When a Ga atom (neighbours O at 1.78, 1.89, 2.00 and 2.02 Å; nearest metal Ga at 2.83 Å; 1.67 Å from the defect) at an O vacancy (charge +1; the missing O was bonded to 1 In and 2 Ga; nearest metals Ga at 1.5 Å, Ga at 1.7 Å, In at 2.4 Å, In at 3.4 Å and In at 3.7 Å) in a-InGaZnO4 (cooling rate 270 K/ps) is calculated with HSE06 on r2SCAN geometries (remark: a learned potential made the glass; this form is never the stable one in HSE06), the site-projected s spin magnetisation (PAW sphere) is 0.040 electrons, the p component of the local spin magnetization in the PAW sphere is 0.054 electrons and the atomic d spin population ρd within the PAW radius is 0.015 electrons.